| compound | space group | system | theory | static dielectric constant | experiment |
|---|---|---|---|---|---|
| MgZnGeSe4 | I-4 | - | DFT (r2SCAN) | 8 | - |
| Ca2LaNbO6 | R-3 | - | DFT (r2SCAN) | 37 | Ca2LaNbO6 (P21/c): static permittivity = 20.6 (ceramic, at 9.4 GHz) |
| Sr2PbSnO6 | P21/c | - | DFT (r2SCAN) | 18 | - |
| BaGeAs2O8 | C2/m | -1% (001) biaxial strain | DFT (PBEsol) | 12 | - |